First-principles data

compound, symmetry, case, method, remark, surface energy [J/m^2]
vaterite LuBO3, C2/c, (010) surface, r2SCAN meta-GGA, -, 0.95
Pt14CuGe, R3m, (01-12) surface plane, DFT (PBEsol), -, 1.70
perovskite CdHfO3, -, (014) surface plane, r2SCAN meta-GGA, -, 1.39
Cr9Si2O15(CH3)2(BO3), P3, (0001) surface plane, r²SCAN+U+rVV10, -, 0.04
Cu6PtO8, Immm, (011) surface plane, r2SCAN meta-GGA, -, 0.90
LiCu2SbS4, I-42m, (001) surface, r²SCAN+rVV10, may be polar, 0.88
Pt4ZnGa4Si3, R3m, (10-17) surface, r2SCAN meta-GGA, -, 1.08
La2Bi4Al3Ir3O18, P-3, (01-12) surface plane, r2SCAN meta-GGA, may be polar, 1.49
BaSiN2, Cmce, (010) surface plane, r2SCAN meta-GGA, -, 0.52
Ac3AlO6, Cmc21, (110) surface plane, r2SCAN meta-GGA, -, 0.84
YBiO4, P2/c, (111) surface plane, r2SCAN meta-GGA, -, 1.01
Nb15Mn16Be, Fm-3m, "(331) surface, no spin", r2SCAN meta-GGA, -, 3.10